Simulation summary

Calculations on the isolated neutral N–Ni diatomic system (lowest electronic state found) with scalar-relativistic r2SCAN yield an energy of the highest occupied orbital at an internuclear distance of 0.4 Å of -5.87 eV, an energy of the highest occupied orbital at an internuclear distance of 0.45 Å of -6.01 eV, an energy of the highest occupied orbital at an internuclear distance of 0.5 Å of -5.33 eV, an energy of the highest occupied orbital at an internuclear distance of 0.6 Å of -5.17 eV, an energy of the highest occupied orbital at an internuclear distance of 0.7 Å of -5.13 eV and an energy of the highest occupied orbital at an internuclear distance of 0.8 Å of -5.12 eV.

With HSE06 on r2SCAN geometries, we obtain for an O atom (bonded to 1 In and 2 Ga; 3.38 Å from the defect) at interstitial H (charge -1; as H on metal; nearest metals In at 1.8 Å, Ga at 2.7 Å, In at 2.9 Å, Ga at 3.3 Å and Ga at 3.7 Å) in amorphous oxide with a metal composition of In:Ga:Zn = 2:2:1 (remark: such values missed their lab check; a learned potential made the glass; usually not the lowest form at this charge; includes a lasting rearrangement of the glass) a ¹⁷O quadrupole coupling constant (C_Q) of -5.11 MHz.